Computed values

Q: What does rev-vdW-DF2//r2SCAN+rVV10 give for the reaction Sn* + F* + Al(CH3)3(g) → Sn(CH3)* + AlF(CH3)2(g) at a top Sn atom (originally bonded to 6 F) on SnF4(001) slab (surface area of 1.65 nm² per cell) (remark: not checked against measurements)?
A: The ΔE_uptake of the ligand is -2.07 eV.

Task: estimate the r2SCAN-D4//ωB97X-D3(BJ) result for the gas-phase dissociative ionization e⁻ + Fe(CO)3(NCMe) → Fe(CO)2(NCMe) + CO⁺ + 2 e⁻ (NCMe: acetonitrile) (remark: not checked against measurements; a ground state's spin is unsure).
Answer: thermochemical reaction threshold ΔE(0 K) 15.54 eV

Task: estimate the RPBE ΔSCF on r2SCAN+rVV10 geometries result for an F atom (bonded to C, and to Ti of the surface; F-C 1.57 Å, F-surface Ti 2.10 Å; one of 2 alike) of intact adsorbed hexafluorobutadiene on pristine C54 TiSi2(001) (areal coverage of 0.64 per square nanometer) (remark: its lab check passed, but had no case like this; the thin slab distorts; the surface is metastable, as it has a lower form; at best metastable, as a reacted form is lower).
Answer: F 1s core-level binding energy relative to EF (calibrated against one experimental peak) 685.47 eV

Task: estimate the LAK + Boltzmann transport with a constant mean free path result for Ag (Fm-3m) (r2SCAN structure) (remark: not checked against measurements).
Answer: relative resistivity change in a transverse magnetic field (orbital effect, averaged over three axes, B times mean free path of 100 T nm) 0.042 %, relative resistivity change in a transverse magnetic field (orbital effect, averaged over three axes, B times mean free path of 1000 T nm) 2.1 %, orbital Δρ∥/ρ0 averaged over three axes at Bℓ = 100 T·nm 0.082 % and orbital Δρ∥/ρ0 averaged over three axes at Bℓ = 1000 T·nm 4.0 %

Q: What does ωB97M-V//r2SCAN+rVV10 give for HBr adsorbed on the clean GaN(10-10) surface (coverage 1.01 per nm², reacted: split into Br (on Ga) and H (on N), 1 Br-H bond opened) (remark: not checked against measurements; other products may be lower)?
A: The E_ads for reactive adsorption from the gas phase (negative if exothermic) is -3.34 eV.

Q: What does DFT (r2SCAN) give for the B_Si–v_O center in α-quartz O2Si (net charge +1 e)?
A: The O Bader charge (one atom, 2.3 Å from the defect center) is -1.60 e, the Si Bader charge (one atom, 2.3 Å from the defect center) is 3.21 e, the O Bader charge (mean of 2 atoms, 2.5 Å from defect centre) is -1.60 e, the O Bader charge (one atom, 2.7 Å from the defect center) is -1.59 e, the O Bader charge (one atom, 2.9 Å from the defect center) is -1.61 e and the Si Bader charge (one atom, 3.3 Å from the defect center) is 3.23 e.

Q: What does DFT (r2SCAN) give for Al_In near the a-Al2O3/a-In3GaZn2O8 interface (2.3 Å into the a-In3GaZn2O8 from interface 1) (remark: one site in one model; the glass itself may hold the carrier; the same calculation in HSE06 missed its lab check)?
A: The thermodynamic transition level ε(+2/0) relative to the valence band maximum of amorphous In3GaZn2O8 is 0.07 eV.

Task: estimate the ωB97M-V//ωB97X-D3(BJ) result for the gas-phase reaction HfCp2Cl2 + SiH3OH → Hf(OSiH3)Cp2Cl + HCl (second reactant: a molecular model of a lone silanol, in its smallest model; surface modeled: silica) (remark: not checked against measurements; the saddle lies below the separated products).
Answer: activation enthalpy at 298 K relative to the separated reactants on the singlet surface 2.9 kJ mol⁻¹